{"compound": "O⁻ + W(OH)⁺ ion-pair channel of gas-phase WO(OH) under electron impact", "method": "ωB97M-V//ωB97X-D3(BJ)", "remark": "not checked against measurements", "reaction threshold energy from thermochemistry at 0 K [eV]": 13.46}
{"compound": "two-atom system of uncharged H and Sn in free space", "system": "lowest electronic state found, relative to the separated-atom limit", "method": "scalar-relativistic r2SCAN", "remark": "not checked against measurements", "E_int at R = 1.2 Å [eV]": 1.728, "E_int at R = 1.3 Å [eV]": -0.151, "E_int at R = 1.4 Å [eV]": -1.341}
{"compound": "gas-phase reaction TiCpCl3 → TiCpCl2 + Cl", "method": "a collision-limit estimate on r2SCAN-D4//PBE0-D3(BJ)", "remark": "not checked against measurements", "log10 of an upper bound on the high-pressure rate constant in s⁻¹ at 200 °C": -23.1, "log10 of an upper bound on the high-pressure rate constant in s⁻¹ at 300 °C": -16.0, "log10 of an upper bound on the high-pressure rate constant in s⁻¹ at 400 °C": -10.9}
{"compound": "gaseous HfMeF3", "system": "name: trifluoro(methyl)hafnium", "method": "PBE0-D3(BJ)//ωB97X-D3(BJ)", "remark": "not checked against measurements", "IE_v [eV]": 10.90, "adiabatic ionization energy (AIE) [eV]": 9.93, "EA_adiab [eV]": 0.11, "VDE of the anion [eV]": 1.56}
{"compound": "gas-phase dissociation GaMe(PH3)⁺ → Ga(PH3) + CH3⁺", "method": "ωB97M-V//ωB97X-D3(BJ)", "remark": "not checked against measurements", "dissociation energy at 0 K [eV]": 5.35}
{"compound": "amorphous InGaZnO4 of low density (5.53 g/cm³)", "system": "O atom (bonded to 1 In, 1 Ga and 1 Zn; to 2 In, 1 Ga and 1 Zn without the defect; 2.19 Å from the defect) at an O vacancy holding one H (charge +1; as H on metal; the missing O was bonded to 2 In and 1 Ga; nearest metals In at 2.1 Å, In at 2.2 Å, Ga at 2.9 Å, Zn at 3.8 Å and Zn at 4.1 Å)", "method": "HSE06 on r2SCAN geometries", "remark": "such values missed their lab check; a learned potential made the glass", "electric quadrupole coupling constant C_Q of the O-17 nucleus [MHz]": 4.61}
{"compound": "GaN", "space_group": "P63mc", "system": "As on N's site at the threading screw (c-type) dislocation, Burgers vector [0001], line along [0001], lowest core structure found, one defect per 10.4 Å of line", "method": "r2SCAN", "remark": "not checked against measurements", "ε(+2/+1) − E_VBM,bulk at the core [eV]": 1.08, "ε(+1/0) − E_VBM,bulk at the core [eV]": 1.42, "(+1/0) transition level above the bulk valence band maximum for the defect in bulk material [eV]": 0.07}
{"compound": "alpha-alumina", "space_group": "R-3c", "system": "point defect Fe_Al, charge -1, spin 2, about C1 symmetry, nucleus: Al with 6 O at 1.86 to 1.99 Å, 3.44 Å from the atom with the most spin", "method": "HSE06", "²⁷Al quadrupolar coupling constant [MHz]": -5.04, "quadrupolar asymmetry parameter η_Q": 0.32, "atomic spin population (Voronoi partitioning) [electrons]": 0.002, "integrated s spin density inside the atomic PAW sphere [electrons]": 0.001, "site-projected net spin of p character (PAW sphere) [electrons]": 0.001, "N_d↑ − N_d↓ in the atom's PAW sphere [electrons]": 0.001}
{"compound": "substitutional nitrogen on the inner sulfur sublattice of a free-standing TiS3 monolayer", "method": "HSE06", "remark": "such sites, shapes and spins missed their lab check", "N_↑ − N_↓ (q = -1) [μ_B]": 0.0, "d_min(N–Ti) in charge state -1 [Å]": 1.80, "q_Bader(N), charge state -1 [e]": -1.47}
{"compound": "ZnO (zinc oxide)", "system": "point defect In_Zn", "method": "HSE06", "remark": "a further charge may be stable; this method missed its lab check", "highest thermodynamically stable charge state [e]": 1, "minimum stable charge q_min [e]": 0.00}
{"compound": "the gas-phase dissociative electron attachment e⁻ + GaH3(C2H4) → GaH2(C2H4)⁻ + H", "method": "ωB97M-V//ωB97X-D3(BJ)", "remark": "not checked against measurements", "reaction threshold energy from thermochemistry at 0 K [eV]": 1.74}
{"compound": "interstitial oxygen in amorphous gallium zinc oxide (Ga:Zn = 1:5)", "system": "at a site where it rests at charge 0 as a peroxide ion, with O bonded to Ga at 1.93 Å, Zn at 2.03 Å, Zn at 2.18 Å, and O bonded to Zn at 2.07 Å, Ga at 2.25 Å", "method": "HISS", "remark": "a learned potential made the glass; not checked against measurements, and a related check on crystals missed; a single hole may be bound too weakly; one site in one model", "effective electron correlation energy (U) [eV]": -0.21}
{"compound": "Σ51 (551)[1-10] symmetric tilt grain boundary in fluorite CoSi2", "method": "r2SCAN + Landauer transport", "remark": "this method missed its lab check on pure metals' clean boundaries; may include another fault beside the boundary; a lower structure may exist; may depend on the cell's size", "areal resistance [fΩ m²]": 2.12, "average probability of electron reflection [%]": 63.0, "specific Landauer conductance (per unit area) [×10¹⁵ S/m²]": 0.2971}
{"compound": "t-ZrO2 (100) slab in vacuum (P42/nmc, 8 cation layers)", "system": "H2O adsorbed on both surfaces at 1 per 37 Å² each, indexed to lattice parameters 3.6, 3.6 and 5.2 Å", "method": "PBEsol on r2SCAN+rVV10 geometries", "remark": "the same calculation in r2SCAN+rVV10 missed its lab check; it may have no barrier to the lower form; only metastable", "specific surface energy (mean of both faces, relative to the crystal and free H2O at 0 K) [J/m2]": 0.68}
{"compound": "Ti(NMe2)4 adsorbed on Si0.5Ge0.5(100)-(2×1), with one H on each dimer atom", "system": "coverage 0.82 per nm², intact", "method": "r2SCAN+rVV10", "remark": "one random arrangement of the alloy", "shortest non-bonded adsorbate Ti to surface H distance [Å]": 3.17, "largest-magnitude change in Ti-N bond length on adsorption (signed) [Å]": 0.017}
{"compound": "CH3CH2CH2* → CH3CH2CH* + H* on the Si-terminated C54-TiSi2(111) surface", "method": "optB88-vdW//rev-vdW-DF2", "remark": "the same calculation in rev-vdW-DF2 missed its lab check", "forward activation barrier from the adsorbed reactant [eV]": 0.91}
{"compound": "polar o-phase (Pca21) HfO2 (001) film with 6 layers of metal ions and vacuum on both sides", "system": "c is the polar axis, no adsorbates, in-plane lattice allowed to relax, areas and surface polarity labels refer to the as-cut slab", "method": "r2SCAN on r2SCAN+rVV10 geometries", "remark": "not checked against measurements", "energy of the uncleaved crystal above the bulk monoclinic phase (space group P21/c) [meV per cation]": 61.7}
{"compound": "near-interface Ga dangling bond with three N back-bonds at Si3N4/GaN(1-100)", "system": "0.7 Å into the GaN from interface 1, total charge 0, reaction: Ga• + H2 → Ga-H + H", "method": "r2SCAN", "remark": "one path at one site in one model; the end was held apart, and is no minimum; not checked against measurements", "energy difference between final and initial states, E_f − E_i [eV]": 1.09}
{"compound": "gas-phase dissociative ionization e⁻ + TiEtCl2 → TiEtCl + Cl⁺ + 2 e⁻", "method": "CCSD(T)//ωB97X-D3(BJ)", "remark": "not checked against measurements", "reaction threshold energy from thermochemistry at 0 K [eV]": 17.86}
{"compound": "solid C12H26Br2N2Si (SMILES CC1C(C)N(C(C)(C)C)[Si](Br)(Br)N1C(C)(C)C)", "system": "molecular crystal in P21/c with Z = 4 in the primitive cell, ordered approximant of a disordered structure", "method": "PBE0-D4//rev-vdW-DF2", "remark": "the same calculation in rev-vdW-DF2 missed its lab check on differences between like compounds", "E_sub (no ZPE or thermal corrections) [kJ mol⁻¹]": 85.1, "latent heat of sublimation at 298 K, estimated by subtracting 2RT from the static energy [kJ mol⁻¹]": 80.2, "dispersion component (D4) of the static energy of sublimation [kJ mol⁻¹]": 97.1}
{"compound": "gaseous Hacnac", "system": "name: 4-methylamino-3-penten-2-one", "method": "CCSD(T)//ωB97X-D3(BJ)", "remark": "more diffuse functions might bind the anion more; the ion is at best metastable; a dipole-bound anion wouldn't show in this basis", "EA_adiab [eV]": -0.37}
{"compound": "2-atom Mo cluster adsorbed on F-passivated Si(100)-2×1, one F bonded to every dimer atom", "system": "lowest energy found, reactions with the surface allowed", "method": "r2SCAN+rVV10", "remark": "this method missed its lab check; an atom lies within the surface; it reacts with the surface, and a lower structure may well be missing", "E_f/atom, referenced to the bulk metal [eV]": 2.40, "mean adsorption energy per atom relative to free atoms (positive = exothermic) [eV]": 3.59}
{"compound": "Ru(PhEt)(chd) adsorbed on Ru(0001)", "system": "PhEt: ethylbenzene, chd: 1,3-cyclohexadiene", "method": "detailed balance with unit sticking on optB88-vdW//rev-vdW-DF2", "remark": "the same calculation in rev-vdW-DF2 missed its lab check on binding energies", "log10(k_d/s⁻¹) for desorption at 200 °C": -1.7, "log10(k_d/s⁻¹) for desorption at 300 °C": 1.7, "log10(k_d/s⁻¹) for desorption at 400 °C": 4.1}
{"compound": "amorphous Ta2O5 film surface with an areal OH density of 4.7/nm²", "system": "reaction EtOH → OEt* + H* (by O-H scission; EtOH = ethanol), lateral cell area: 1.27 nm²", "method": "r2SCAN+rVV10", "remark": "one patch of a glass that a learned potential made; the slab has a lower form", "Bader net atomic charge of the reacting Ta at the saddle point [e]": 3.03, "Bader net atomic charge of the reacting H at the saddle point [e]": 0.64}